Calculated properties

formula & symmetry & method & result \\
\hline
hexagonal CaZnOSe & P63mc & SCAN & electron effective mass 0.22 m_e \\
Ti3V2WRh3Ga3 & Imm2 & HISS & volume 14 Å³/atom \\